DFT results

- process e⁻ + SiF2(OSiH3) → SiF2 + SiH3O⁻ (dissociative attachment, gas phase): ωB97M-V//ωB97X-D3(BJ) (remark: not checked against measurements) 0 K thermochemical limit for the reaction 0.23 eV
- dissociative electron ionisation of an isolated PH(SiH3) molecule giving neutral P(SiH3), H⁺ and 2 outgoing electrons: CCSD(T)//ωB97X-D3(BJ) (remark: not checked against measurements) 0 K thermochemical limit for the reaction 16.82 eV
- gas-phase dissociative ionization e⁻ + InMe(SiMe3) → In(SiMe3) + CH3⁺ + 2 e⁻: B2GP-PLYP-D3(BJ)//ωB97X-D3(BJ) (remark: not checked against measurements) 0 K thermochemical limit for the reaction 11.12 eV
- gas-phase dissociative ionization e⁻ + c-C3F6 → C3F5 (SMILES F[C]1C(F)(F)C1(F)F) + F⁺ + 2 e⁻, parent molecule: hexafluorocyclopropane: r2SCAN-D4//ωB97X-D3(BJ) 0 K thermochemical limit for the reaction 22.34 eV
- the gas-phase dissociative electron attachment e⁻ + GeOF → GeO + F⁻: PBE0-D3(BJ)//ωB97X-D3(BJ) (remark: not checked against measurements) 0 K thermochemical limit for the reaction -0.53 eV
- gas-phase electron-impact dissociative ionization e + SiH2Cl → SiH2⁺ + Cl + 2e: PBE0-D3(BJ)//ωB97X-D3(BJ) (remark: not checked against measurements) 0 K thermochemical limit for the reaction 12.81 eV
- gas-phase dipolar dissociation e⁻ + PtO → Pt⁺ + O⁻ + e⁻: B2GP-PLYP-D3(BJ)//ωB97X-D3(BJ) (remark: not checked against measurements; includes a large, rough spin-orbit shift) 0 K thermochemical limit for the reaction 11.62 eV
- BCl2(NH3) + Cl⁻ channel of DEA to gaseous BCl3(NH3): B2GP-PLYP-D3(BJ)//ωB97X-D3(BJ) (remark: not checked against measurements) 0 K thermochemical limit for the reaction 1.41 eV
- gas-phase dissociative electron attachment e⁻ + VO(OMe)2 → V(OMe)2⁻ + O: r2SCAN-D4//ωB97X-D3(BJ) (remark: not checked against measurements) 0 K thermochemical limit for the reaction 6.29 eV
- the gas-phase ion-pair formation e⁻ + AlH(NMe3) → AlH⁻ + NMe3⁺ + e⁻: r2SCAN-D4//ωB97X-D3(BJ) (remark: not checked against measurements) 0 K thermochemical limit for the reaction 7.83 eV
- gas-phase dissociative ionization e⁻ + NiMe2 → NiMe⁺ + CH3 + 2 e⁻: r2SCAN-D4//ωB97X-D3(BJ) (remark: not checked against measurements; a ground state's spin is unsure) 0 K thermochemical limit for the reaction 9.91 eV
- the gas-phase dissociative ionization e⁻ + Se(NEtMe)(OH) → Se(OH)⁺ + NEtMe + 2 e⁻: CCSD(T)//ωB97X-D3(BJ) (remark: not checked against measurements) 0 K thermochemical limit for the reaction 11.45 eV
- process e⁻ + P(SH)2 → P(SH) + SH⁻ (dissociative attachment, gas phase): CCSD(T)//ωB97X-D3(BJ) (remark: not checked against measurements; a ground state's spin is unsure) 0 K thermochemical limit for the reaction 0.44 eV
- gas-phase dissociative ionization e⁻ + GaMe(Me-amd) → GaMe⁺ + Me-amd + 2 e⁻, Me-amd: N,N'-dimethylacetamidinato: ωB97M-V//ωB97X-D3(BJ) (remark: not checked against measurements) 0 K thermochemical limit for the reaction 10.00 eV
- gas-phase dissociative ionization e⁻ + W(CO)5(CNMe) → W(CO)4(CNMe)⁺ + CO + 2 e⁻, CNMe: methyl isocyanide: ωB97M-V//ωB97X-D3(BJ) (remark: not checked against measurements; far from the other functionals) 0 K thermochemical limit for the reaction 8.92 eV
- gas-phase ion-pair formation e⁻ + W(CO)4(SMe2) → W(CO)3(SMe2)⁻ + CO⁺ + e⁻: B2GP-PLYP-D3(BJ)//ωB97X-D3(BJ) (remark: not checked against measurements) 0 K thermochemical limit for the reaction 14.76 eV